Calculated properties

Formula	Case	Theory	Remark	Result
the reaction Al(CH3O)I2* → AlI2* + CH3O* on Al-terminated Al3Ta(110)	-	harmonic transition-state theory on optB88-vdW//rev-vdW-DF2	the same calculation in rev-vdW-DF2 missed its lab check on barriers; a stray imaginary mode, so a lower structure may lie near	log10 of the forward rate coefficient in s⁻¹ at 200 °C 3.5; log10 of the forward rate coefficient in s⁻¹ at 300 °C 5.2; log10 of the forward rate coefficient in s⁻¹ at 400 °C 6.4; log10 of the site-normalized backward rate constant in s⁻¹ at unit coverages, 300 °C 11.3; log10 γ at 300 °C, γ = reaction probability per gas-surface collision 0.0
the gas-phase dissociative electron attachment e⁻ + GeCl2(PMe3) → GeCl2⁻ + PMe3	-	r2SCAN-D4//ωB97X-D3(BJ)	not checked against measurements	thermochemical onset at 0 K -0.31 eV
amorphous SiO2 with 4.1 OH per 100 Å² of surface	bis(tert-butylimido)bis(dimethylamido)molybdenum adsorbed on a full inhibitor layer of acetic acid (bound by AcOH + OH* → C2H3O2* + H2O; 3.4 per nm²), less one molecule per cell,, 1.45 nm² cell	transition-state theory on optB88-vdW//r2SCAN+rVV10	not checked against measurements; one patch of a glass that a learned potential made; the slab has a lower form; with estimated vibrations	Arrhenius activation energy for molecular desorption (250 °C) 1.19 eV; log10 of the molecular desorption rate constant in s⁻¹ at 150 °C 5.6; log10 of the molecular desorption rate constant in s⁻¹ at 250 °C 8.3; log10 of the molecular desorption rate constant in s⁻¹ at 350 °C 10.1
Si2H6 adsorbed on Ir(111) precovered with 7.8 F per nm²	1.03 nm² cell	optB88-vdW//rev-vdW-DF2	the same calculation in rev-vdW-DF2 missed its lab check on clean surfaces; an adsorbed state may be short-lived; only a state on top of the layer, and a chemisorbed one may have been missed; it may split as it lands	adsorption energy ΔE_ads (exothermic negative) -0.38 eV
monoclinic HfO2	vanadium on the Hf site, net spin 1 μB at charge 0 and 2 μB at charge -1	DD-r2SCAN	the host also self-traps holes; such barriers missed their lab check, and real ones can be far lower	activation barrier for capture of a hole at charge -1, Marcus model 0.46 eV
α-Al2O3 (0001) (hydroxylated, bridging OH: 15.3 nm⁻²)	Al atom (bonded to 3 O and Al of the surface) of the adsorbed product of the step O-H* + (O)2AlCl* → (O)3Al* + HCl (earlier: AlCl3 monomer binds at O-H and loses Cl as HCl, then the grafted group loses Cl as HCl to another O-H), coverage 0.73 per nm²	PBEsol ΔSCF on r2SCAN+rVV10 geometries	not checked against measurements; the product may have lower forms	ΔBE(Al 2p3/2) vs. gas-phase AlCl3 (reference Al bonded to 3 Cl) -5.18 eV
hydroxylated rutile SnO2(110) with 4.7 terminal OH and 4.7 μ-OH per nm²	reaction O-H* + O-GaMe2* → (O)2GaMe* + CH4 (later ligand exchange; following O-H* + GaMe3 → O-GaMe2* + CH4; the grafted Ga is bonded to one O and one OH of the surface), 1.29 nm² cell	transition-state theory on RPBE//r2SCAN+rVV10	r2SCAN+rVV10 missed its lab check on barriers; other bonds change too; sensitive to the slab's thickness	log10 of k in 1/s for the activated step at a temperature of 100 °C -2.8; log10 of k in 1/s for the activated step at a temperature of 200 °C 0.3; log10 of k in 1/s for the activated step at a temperature of 300 °C 2.4; log10 of k in 1/s for the activated step at a temperature of 400 °C 3.9
reaction RuO(Cp)* → RuO* + (Cp)* on Ru(0001)	-	RPBE//rev-vdW-DF2	only an estimate, as no saddle converged	forward barrier Ea,fwd, referenced to the adsorbed reactant 1.37 eV